Calculated properties

DFT (LDA) predicts that SnAg4Se5 (I4/m) has an electronic density of states near the Fermi level (within about 0.2 eV) of 0.391 states/eV per atom. DFT-r2SCAN gives a neutral Sr interstitial (Sr_i) in Ag2CaSr (Pmma) (32-atom host supercell) an electronic density of states near the Fermi level (within about 0.4 eV) of 0.569 states/eV per atom. DFT-r2SCAN predicts that neutral B in an interstitial position (B_i) in CoRh9Ir2 (P4/mmm) (48-atom host supercell) (remark: not the ground state; doubtful: two programs disagree under PBEsol) has a M_tot per cell of 12.19 μB. BLYP gives Mo8WTa3 (Immm) (remark: doubtful: it includes the strain energy of another functional's geometry) a formation energy from the elements of -0.11 eV atom⁻¹.